Calculated properties

At the r2SCAN+rVV10 level, monoclinic K₃Sr₂PaS₆ (space group C2/m) shows an energy above the hull (EAH) of 0.0 meV/atom, a cohesive energy (E_coh) of 4.69 eV/atom, a density of 3.55 g/cm^3 and a ΔH_f (incl. SOC) of -2.029 eV/atom.

According to r2SCAN+rVV10, monoclinic Y₂TeSeS (space group C2/m) has an electron effective mass m_n* (density of states) of 1.1 m_e, an effective density of states in the conduction band at 300 K of 2.9e+19 per cm³, a gap to the next-higher conduction band of 0.24 eV, a hole effective mass of 0.79 m_e, a hole density-of-states effective mass of 1.1 m_e and a hole effective density of states (Nv) at 300 K of 2.7e+19 per cm³.

At the r2SCAN+rVV10 level, Cd(HSO4)2 (space group P21/c) shows a per-atom electron population of the occupied Cd(4d) states of 10, an occupied Cd 4d band center relative to the valence band maximum of -5.70 eV, a per-atom electron population of the occupied H(1s) states of 0.4, an occupied H 1s band center relative to the valence band maximum of -8.43 eV, a per-atom electron population of the occupied S(3p) states of 1.3 and an occupied S 3p band center relative to the valence band maximum of -6.22 eV.

According to r2SCAN, tetragonal La₄ScZn (space group P4/mmm) has an EFG V_zz (Sc) of 0.61 ×10²¹ V/m², an asymmetry parameter of the electric field gradient at Sc of 0.00, a Sc quadrupolar coupling constant C_Q (absolute value) of 3.26 MHz, a highest-frequency Sc NQR line of 0.700 MHz, an EFG V_zz (Zn) of -1.37 ×10²¹ V/m² and an asymmetry parameter of the electric field gradient at Zn of 0.00.

At the r2SCAN+rVV10 level, PSe (space group C2/m) shows an energy above the hull (EAH) of 54 meV/atom, a cohesive energy (E_coh) of 3.15 eV/atom and a density of 3.64 g/cm^3.

According to r2SCAN, tetragonal NbV₂Fe₃ (space group P4/mmm) has an imaginary part of the interband dielectric function at 3 eV of 23 and an imaginary part of the interband dielectric function at 5 eV of 9.7.

At the r2SCAN+U level, rhombohedral NaBa₃FeO₆ (space group R3̄c) shows a volume of 15.5 Å^3/atom.

At the r2SCAN level, orthorhombic HfCrGa₂ (space group Pnma) shows a Hf 5d partial density of states at the Fermi level per eV per Hf atom of 0.65, a Cr 3d partial density of states at the Fermi level per eV per Cr atom of 0.68, a Ga 4s partial density of states at the Fermi level per eV per Ga atom of 0.025 and a Ga 4p partial density of states at the Fermi level per eV per Ga atom of 0.18.